We ran r2SCAN on Ag2ScSi2 (I4/mmm) and found that its ε2^inter(0.5 eV) is 26, its ε2^inter(0.75 eV) is 58, its ε2^inter(1 eV) is 29, its ε2^inter(1.25 eV) is 14, its ε2^inter(1.5 eV) is 16 and its ε2^inter(2 eV) is 19. When SSe2SiY4 (P2/m) is calculated with r2SCAN, the ε2^inter(3 eV) is 6.1 and the ε2^inter(5 eV) is 6.1. When Al10LaMg2 (Fmmm) is calculated with r2SCAN, the ε2^inter(0.5 eV) is 176, the ε2^inter(0.75 eV) is 107, the ε2^inter(1 eV) is 95, the ε2^inter(1.25 eV) is 67, the ε2^inter(1.5 eV) is 48 and the ε2^inter(2 eV) is 26. We ran r2SCAN on HfMo2 (I4/mmm) and found that its ε2^inter(3 eV) is 23 and its ε2^inter(5 eV) is 15.